{"compound": "the gas-phase dissociation ZrCl3(NiPr2) → ZrCl3 + NiPr2", "method": "PBE0-D3(BJ)//ωB97X-D3(BJ)", "remark": "not checked against measurements", "bond dissociation energy at 0 K [eV]": 3.88}
{"compound": "gaseous Mn(SiH3)(CO)4", "system": "name: tetracarbonyl(silyl)manganese", "method": "binary-encounter-Bethe (BEB) theory on G0W0 levels//ωB97X-D3(BJ)", "remark": "not checked against measurements", "total electron-impact ionization cross section Q_ion(10 eV) [Å²]": 0.318, "total electron-impact ionization cross section Q_ion(12 eV) [Å²]": 0.986, "total electron-impact ionization cross section Q_ion(15 eV) [Å²]": 2.52, "total electron-impact ionization cross section Q_ion(20 eV) [Å²]": 6.25, "total electron-impact ionization cross section Q_ion(30 eV) [Å²]": 12.6, "total electron-impact ionization cross section Q_ion(50 eV) [Å²]": 18.2}